Within DFT-r2SCAN, MgTiO2F2 [Cmmm] is found to have a magnetic moment of 0.0 Bohr magnetons per atom.
Ba₂Gd₂Cu₂Ti₂O₁₁ [Pmc2₁, no. 26] was studied in r2SCAN+U (remark: the magnetic order is undecided), where its magnetic moment equals 0.0 Bohr magnetons per atom.
Within DFT-r2SCAN, Tl₆Ge₂O₇ [P3̄, no. 147] is found to have a magnetic moment of 0.0 Bohr magnetons per atom.
BaFeN3 [Amm2] was studied in DFT-r2SCAN, where its magnetic moment equals 0.0 Bohr magnetons per atom.
Within DFT-r2SCAN, B₃O₂F₅ [Cc, no. 9] is found to have a magnetic moment of 0.0 Bohr magnetons per atom.
Cu2AuVSe4 [P-42m] was studied in DFT-r2SCAN, where its magnetic moment equals 0.0 Bohr magnetons per atom.
BaPbHf₂(BO₃)₄ [R3̄c, no. 167] was studied in DFT-r2SCAN, where its magnetic moment equals 0.0 Bohr magnetons per atom.
LiPrZn₂Al₂ [Cmmm, no. 65] was studied in DFT-r2SCAN (remark: 4f moments left out), where its magnetic moment equals 0.0 Bohr magnetons per atom.
Ti₂NbC₂ [C2/c, no. 15] was studied in DFT-r2SCAN, where its magnetic moment equals 0.0 Bohr magnetons per atom.
NiV₂Se₆ [C2/m, no. 12] was studied in DFT-r2SCAN, where its magnetic moment equals 0.0 Bohr magnetons per atom.
Ti₃C₂N [Immm, no. 71] was studied in DFT-r2SCAN, where its magnetic moment equals 0.0 Bohr magnetons per atom.
ScAsSe₂S [Pnma, no. 62] was studied in r2SCAN+rVV10, where its magnetic moment equals 0.0 Bohr magnetons per atom.
Within DFT-r2SCAN, Li3Ag4AuSi4P8 [P2] is found to have a magnetic moment of 0.0 Bohr magnetons per atom.
Sc4Rh3Sb3 [I-43d] was studied in DFT-r2SCAN, where its magnetic moment equals 0.0 Bohr magnetons per atom.
Within r2SCAN+U, Mn5H2F8 [C2/m] is found to have a magnetic moment of 0.0 Bohr magnetons per atom.
NbZn2Ga [P42/mmc] was studied in DFT-r2SCAN, where its magnetic moment equals 0.0 Bohr magnetons per atom.
Within HSEsol, CoFeSe₂ [P4̄m2, no. 115] is found to have a magnetic moment of 0.0 Bohr magnetons per atom.
Mg₂SnTa₂O₉ [C2/c, no. 15] was studied in DFT-HSE06, where its magnetic moment equals 0.0 Bohr magnetons per atom.
Within r2SCANh, Li₅Sc₄ZrIr₄AlSn₅ [I4̄, no. 82] is found to have a magnetic moment of 0.0 Bohr magnetons per atom.
Ag₂MgSiTe₄ [I4̄2m, no. 121] was studied in DFT-r2SCAN, where its magnetic moment equals 0.0 Bohr magnetons per atom.
Within DFT-r2SCAN, LiBaYCd₃Sb₄ [P2₁/m, no. 11] is found to have a magnetic moment of 0.0 Bohr magnetons per atom.
Sc₃B₄O [P6₃/mmc, no. 194] was studied in DFT-r2SCAN, where its magnetic moment equals 0.0 Bohr magnetons per atom.
Within HSE06+D3, ordered Hf₀.₂₅Ti₀.₇₅O₂ [P4̄m2, no. 115] is found to have a magnetic moment of 0.0 Bohr magnetons per atom.
K₃Bi₂ScS₆ [P3̄m1, no. 164] was studied in r2SCAN+rVV10, where its magnetic moment equals 0.0 Bohr magnetons per atom.
Ru₈Al₄Ge₃Si₆ [C2/c, no. 15] was studied in DFT-r2SCAN, where its magnetic moment equals 0.0 Bohr magnetons per atom.
Within DFT-r2SCAN, ZrN [R3̄m, no. 166] is found to have a magnetic moment of 0.0 Bohr magnetons per atom.
BeGeS₂Cl₂ [I4₁/a, no. 88] was studied in DFT-r2SCAN, where its magnetic moment equals 0.0 Bohr magnetons per atom.
Ca5In2Sb2P4 [Pbam] was studied in DFT-r2SCAN, where its magnetic moment equals 0.0 Bohr magnetons per atom.
TlSnAs2 [R-3m] was studied in DFT-r2SCAN, where its magnetic moment equals 0.0 Bohr magnetons per atom.
Within DFT-r2SCAN, ScZrN₂ [I4₁/amd, no. 141] is found to have a magnetic moment of 0.0 Bohr magnetons per atom.
K₁₄Cu₁₂O₁₃ [Pm3̄m, no. 221] was studied in r2SCAN+U, where its magnetic moment equals 0.0 Bohr magnetons per atom.
BaTe₂O₄F₂·H₂O [C2/c, no. 15] was studied in r2SCAN+rVV10, where its magnetic moment equals 0.0 Bohr magnetons per atom.